## TiTaCu2 (P2/m)
OFR2 results
remark: doubtful: it includes the strain energy of another functional's geometry
formation enthalpy: 0.20 eV/atom

## Na2GeClBr3 (Immm)
MACE-MPA-0 (machine-learned potential) results
formation enthalpy: -1.22 eV/atom

## GaAl4As5 (Cm)
AM05 results
remark: doubtful: it includes the strain energy of another functional's geometry
formation enthalpy: -0.38 eV/atom

## Sr2GeS4 (P2_1/m)
LDA results
remark: doubtful: it includes the strain energy of another functional's geometry
formation enthalpy: -1.53 eV/atom

## Hg3CdSSe3 (R3m)
r2SCAN+SOC results
remark: doubtful: it includes the strain energy of another functional's geometry
formation enthalpy: -0.25 eV/atom

## MgCd3STe3 (Pm)
HSE results
formation enthalpy: -0.74 eV/atom

## intermetallic SrAg2In (F-43m)
GGA-PBEsol results
formation enthalpy: -0.12 eV/atom

## RbKLiTiOF5 (Imm2)
SCAN results
remark: doubtful: it includes the strain energy of another functional's geometry
formation enthalpy: -3.35 eV/atom

## In3Al2P2Sb3 (R3m)
LDA results
formation enthalpy: -0.12 eV/atom

## MgHgS2 (R-3m)
r2SCAN+D3(BJ) results
formation enthalpy: -0.93 eV/atom

## silver indium gallium fluoride Ag2InGaF6 (C2/m)
HSE results
formation enthalpy: -1.91 eV/atom

## Sc3GaN (P63/mmc)
r2SCAN+D3(BJ) results
formation enthalpy: -1.21 eV/atom

## intermetallic Zr5Pt3 (P-4m2)
r²SCAN results
formation enthalpy: -0.80 eV/atom

## lead selenide Pb6Se5 (C2/m)
HSE results
formation enthalpy: -0.44 eV/atom

## Y2W2O9 (P-1)
r²SCAN results
remark: doubtful: it includes the strain energy of another functional's geometry
formation enthalpy: -3.00 eV/atom

## PoGa2Se4 (I4/m)
LDA results
formation enthalpy: -0.43 eV/atom